DFT results

PBEsol ΔSCF on r²SCAN geometries run on GaInO4Zn in P2/m, no. 10, indium-on-zinc antisite (In(Zn)), Ga and Zn ordered in rows, charge +1, atom: In with 5 O at 2.05 to 2.25 Å, part of the defect (remark: such values missed their lab check, which had only other elements) finished: core-level In 3d binding-energy shift (relative to the mean over In's sites in the perfect crystal) = 0.71 eV
r²SCAN+rVV10//rev-vdW-DF2 run on SiHCl2* → SiCl2* + H* on C49 TiSi2(021) (Si-terminated, a < c < b setting) (remark: not checked against measurements) finished: reaction energy (each species adsorbed separately) = -0.31 eV
PBEsol on HSE06 geometries run on AsGa, gallium vacancy (V(Ga)), charge 0, spin 3/2, about C3v symmetry, nucleus: Ga with 4 As at 2.45 to 2.47 Å, 2.46 Å from the atom with the most spin, mean of 3 alike (remark: not a gapped ground state in this method) finished: net spin on the atom (in its Voronoi cell) = 0.025 electrons
r2SCAN meta-GGA run on O at an interstitial site in amorphous In-Ga oxide (In:Ga = 1:5 at. ratio), at a site where it rests at charge 0 as a peroxide ion, with O bonded to Ga at 1.88 Å, Ga at 1.96 Å, and O bonded to Ga at 1.87 Å (remark: a learned potential made the glass; not checked against measurements, and a related check on crystals missed; a single hole may be bound too weakly; one site in one model) finished: effective correlation energy U = -0.44 eV
DFT-LDA run on (Bi, Li) co-doped SrTiO3 perovskite (1 Bi and 1 Li on Sr sites per 8 f.u.), lowest arrangement found, stress-free, space group Pmm2, pseudocubic axes a ≤ b ≤ c (remark: not checked against measurements; its symmetry isn't settled) finished: lattice constant a = 3.832 Å, lattice constant b = 3.856 Å, lattice constant c = 3.891 Å, volume per formula unit = 57.49 Å³, mean bond angle at the anions that join octahedra = 167.0 degrees
HSE06 hybrid DFT run on α-quartz O2Si, gold substitutional on silicon (Au(Si)), charge +1, spin 1, about C1 symmetry finished: net spin on all the Au atoms = 0.39 electrons, net spin on all the O atoms = 1.63 electrons, net spin on all the Si atoms = -0.02 electrons
transition-state theory on r²SCAN+rVV10 run on bare Ru(0001) slab, reaction [C3H7O]* + Hf(NMe2)4 → NMe2* + [C3H7O]Hf(NMe2)3 (Hf(NMe2)4 = tetrakis(dimethylamido)hafnium) at a full inhibitor layer of isopropanol (bound by iPrOH → C3H7O* + ½ H2; 3.8 per nm²), less one molecule per cell,, 1.57 nm² cell, gas at 10 Pa (remark: not checked against measurements; from a constrained structure, not a true saddle; the top may be a constrained point on the way into the layer; with estimated vibrations) finished: log10 of the net rate per site in s⁻¹, ignoring competing reactions (150 °C) = -0.8, log10 of the net rate per site in s⁻¹, ignoring competing reactions (250 °C) = -1.9, log10 of the net rate per site in s⁻¹, ignoring competing reactions (350 °C) = -2.5
rev-vdW-DF2 run on CH2OH adsorbed on Rh(111) already carrying 6.0 CO adsorbates per square nanometre, 1.01 nm² cell finished: net Bader charge on the adsorbate = 0.04 e, work function change on adsorption = -0.44 eV, highest harmonic wavenumber of the adsorbate = 3401 cm-1